Calculated properties

At the HSE06 level, Y2Ir4NiGa3 (C222) shows an electronic density of states near the Fermi level (within about 0.4 eV) of 0.425 states/eV per atom. According to SG4, Mg6AgAl (I4/mmm) has an electronic density of states near the Fermi level (within about 0.2 eV) of 0.358 states/eV per atom. At the MS1 level, the neutral Te self-interstitial (Te(i)) in TiMo3S6Te2 (P1, no. 1) (24-atom cell) (remark: doubtful: the cells may differ in a second way, such as a distortion that only some of them made, so their differences needn't come from the stated change) shows an electronic density of states near the Fermi level (within about 0.4 eV) of 0.332 states/eV per atom. At the ADP (force field) level, the (001) face of Zr2Nb (P4/nmm, no. 129) (11.3 Å film) shows a specific surface energy of 1.0 J/m².